Q: What does r2SCAN+rVV10 give for HfO2:Mg,Mo (6.25 and 6.25 cat%, respectively) in the monoclinic P21/c phase (stress-free, one quasi-random Hf28Mg2Mo2O64 cell)?
A: The effective coordination number of O is 3.3 and the mean bond length of oxygen atoms is 2.107 Å.